formula	symmetry	case	theory	calculated band gap [eV]	measured
ordered BeSiAs1.5P0.5	C2, No. 5	-	r2SCAN+rVV10	1.2	-
barium bismuth gallium oxide (Ba2BiGaO6)	Fm-3m, No. 225	-	HSE06	0.3	-
Ag2 Cl4 Hf1 I2	P2/c, No. 13	-	G0W0 with spin-orbit coupling	3.0	-
Al1 B2 Eu1 Ga6 Ge5 H8 Na7 O24	P1, No. 1	-	HSE06	2.0	-
Pd4AuHg3 intermetallic	P4/mmm, No. 123	-	r2SCAN	0.0	-
titanium tin tungsten oxide (Ti4Sn11WO32)	Fmm2, No. 42	-	r2SCANh	0.6	-
Sb2 Sr10 Te7	R-3m, No. 166	-	G0W0 with spin-orbit coupling	2.0	-
GeO2	I4/m	-	HSE06	4.2	GeO2 (amorphous): optical gap = 5.6 eV (absorption edge, fused glass)
As7 In8 N1 S32	P-4, No. 81	-	HSE06	2.6	-
MoNi20Zn2B6	F-43m	-	r2SCAN	0.0	-
Ba7 Ca8 Li1 O32	P1, No. 1	-	PBE0	2.5	-
Gd1 O28 Sn2 Ta1 V8	P21, No. 4	-	r2SCAN	3.0	-
bismuth tantalum nitride (BiTa5N4)	P-6m2, No. 187	-	r2SCAN	0.0	-
bismuth indium fluoride (BiInF8)	P21/c, No. 14	-	HSE06+D3	4.9	-
Cs2 P2 S6	Immm, No. 71	start: r²SCAN	GW (G0W0@r2SCAN)	4.2	-
Ba2TaAs3	Pnma	-	DD-r2SCANH with spin-orbit coupling	1.0	-